{"formula": "a single In adatom on bare tetragonal W2N(001), of the β-Mo2N type", "xc": "RPBE", "remark": "the same calculation in r2SCAN+rVV10 missed its lab check on barriers; the surface is metastable, as it has a lower form", "hopping barrier along the easiest diffusion direction [eV]": 0.570}